Simulation summary

crystal & symmetry & functional & result \\
\hline
Er$_2$Mo$_2$C$_3$ & C2/m, #12 & DFT-r2SCAN & elastic constant C$_{44}$ 109 GPa; elastic constant C$_{55}$ 114 GPa; elastic constant C$_{66}$ 121 GPa; elastic constant C$_{15}$ 28.7 GPa; elastic constant C$_{25}$ 3.6 GPa; elastic constant C$_{35}$ 53.1 GPa \\
Sr4SbBr5 & Immm & r2SCAN+rVV10 & a-axis electron effective mass 0.24 m_0; m$_e$* along b 0.41 m_0; electron effective mass along [001] 2.9 m_0 \\